First-principles data

WAlO4 (space group Cmmm) ((001) biaxial strain, ε = +0.75%) was studied in DFT (r2SCAN), where its density of states within about 0.2 eV of the Fermi level equals 0.164 states/eV per atom, its energy relative to the unstrained cell equals 1.858 meV/atom and its mean in-plane stress, positive in tension equals 3.927 GPa.